Simulation summary

According to r2SCAN+rVV10, the (2 1 1) face of Li2InSb in Fm-3m (remark: perhaps lowered by a distortion) has a surface energy per unit area of 0.44 J m-2.
According to r2SCAN+rVV10, the (211) surface of TlNbI3BrCl2 in P1 has a surface energy per unit area of 0.15 J m-2.
At the r2SCAN level, the (1 1 2) face of Ho2Al in Pnma shows a surface energy per unit area of 1.31 J m-2.
At the r2SCAN+rVV10 level, the (1 1 1) face of Rb2GeCl6 in Fm-3m shows a surface energy per unit area of 0.18 J m-2.
At the r2SCAN level, the (0001) face of LiPd2Be15 in P3m1 shows a surface energy per unit area of 1.91 J m-2.
At the r2SCAN level, the (1 1 1) face of Fe2Ni3Pt3 in Im-3m shows a surface energy per unit area of 1.91 J m-2.
According to r2SCAN, the (1 1 1) face of spinel MnCr2S4 has a surface energy per unit area of 1.01 J m-2.
According to r2SCAN, the (2 1 3) face of La9Bi7O16Se8 in Amm2 has a surface energy per unit area of 0.69 J m-2.
At the r2SCAN+rVV10 level, the (100) surface of Tl2PdAs4Se6S2 in Cm shows a surface energy per unit area of 0.23 J m-2.
At the r2SCAN level, the (1 0 2) face of Zn2ZrTiN4 in Pc shows a surface energy per unit area of 1.26 J m-2.
According to r2SCAN, the (10-10) face of Ge4Se3 in P-31m has a surface energy per unit area of 0.51 J m-2.
According to r2SCAN, the (1 1 0) face of ScZr2N3 in I4/mmm has a surface energy per unit area of 1.56 J m-2.
At the r2SCAN+rVV10 level, the (011) surface of LiBiTe2 in Fdd2 shows a surface energy per unit area of 0.35 J m-2.
According to LDA, the (102) surface of BaPt2B2 in I4/mmm has a surface energy per unit area of 1.05 J m-2.
At the r2SCAN+U level, the (1 1 0) face of BiFeO3 in Cc shows a surface energy per unit area of 0.90 J m-2.
According to r2SCAN, the (1 0 3) face of HgBe3Te4 in I-42m has a surface energy per unit area of 0.46 J m-2.
According to r2SCAN+rVV10, the (3 0 -1) face of Zn6Ga2Sb4Te5 in P2_1 has a surface energy per unit area of 0.57 J m-2.
At the r2SCAN level, the (1 1 0) face of GeS2 in I-42d shows a surface energy per unit area of 0.49 J m-2.
At the r2SCAN level, the (010) surface of GeSi3C4 in Pmc21 shows a surface energy per unit area of 2.30 J m-2.
At the r2SCAN level, the (0 0 1) face of GdFeCoNi3 in Amm2 shows a surface energy per unit area of 1.90 J m-2.
At the r2SCAN level, the (0001) face of Gd5Zn2As3O5 in P3m1 (remark: may be polar) shows a surface energy per unit area of 0.59 J m-2.
At the r2SCAN level, the (2 2 1) face of SrLaGa3O7 in Cmm2 shows a surface energy per unit area of 1.10 J m-2.
According to r2SCAN, the (101) surface of β-cristobalite-type GeO2 in I-42d has a surface energy per unit area of 0.65 J m-2.
According to PBEsol, the (310) surface of Li3Pd4Al in Im-3m has a surface energy per unit area of 1.59 J m-2.
At the r2SCAN level, the (0 0 1) face of Ba2OsIr3B4 in P-4m2 shows a surface energy per unit area of 0.85 J m-2.
According to r2SCAN, the (10-12) face of TaWAs2 in P-6m2 has a surface energy per unit area of 1.59 J m-2.
According to r2SCAN+rVV10, the (1 0 0) face of defect chalcopyrite HgGa2Se4 has a surface energy per unit area of 0.55 J m-2.
At the r2SCAN level, the (110) surface of PbLa10S16 in P-4 shows a surface energy per unit area of 0.60 J m-2.
At the r2SCAN level, the (1 1 -1) face of ZnSb2 in C2/c shows a surface energy per unit area of 0.39 J m-2.
According to r2SCAN, the (11-20) surface of PdPo in P63/mmc has a surface energy per unit area of 0.61 J m-2.
According to r2SCAN, the (11-23) face of AlRhO3 in R3c (remark: may be polar) has a surface energy per unit area of 2.04 J m-2.
At the r2SCAN+rVV10 level, the (0001) face of NaGaSnP2 in P6_3mc (remark: may be polar) shows a surface energy per unit area of 0.98 J m-2.